Simulation summary

r²SCAN+SOC run on CaMgAgAuCd (space group C2221) finished: density of states N(E) averaged over approximately EF ± 0.2 eV = 0.456 states/eV per atom
HSE06 run on YNi2P2 (space group P-3m1) finished: density of states N(E) averaged over approximately EF ± 0.2 eV = 0.486 states/eV per atom
PBEsol run on BaLaSi2 (space group Cmcm) finished: density of states N(E) averaged over approximately EF ± 0.2 eV = 0.704 states/eV per atom
optPBE-vdW run on TaIr2 (space group Cmcm) finished: density of states N(E) averaged over approximately EF ± 0.2 eV = 0.735 states/eV per atom
PBEsol+SOC run on Ba2CoSn (space group R3m) finished: density of states N(E) averaged over approximately EF ± 0.2 eV = 1.282 states/eV per atom, largest on-site spin moment = 1.145 Bohr magnetons, maximum absolute site-resolved orbital moment m_orb = 0.135 Bohr magnetons
LDA run on Zr2AgCu (space group P4mm) finished: density of states N(E) averaged over approximately EF ± 0.2 eV = 0.566 states/eV per atom, Fermi velocity averaged over the Fermi surface = 4.972 10⁵ m/s
r²SCAN+rVV10 run on Pb2HgSeTe2 (space group Imm2) finished: density of states N(E) averaged over approximately EF ± 0.2 eV = 0.286 states/eV per atom
r2SCAN run on TiRh7 (space group Fm-3m), +2% biaxial strain parallel to (001) finished: density of states N(E) averaged over approximately EF ± 0.2 eV = 0.884 states/eV per atom, total energy per atom referenced to zero strain = 13.89 meV atom⁻¹, average in-plane stress (tensile positive) = 7.723 GPa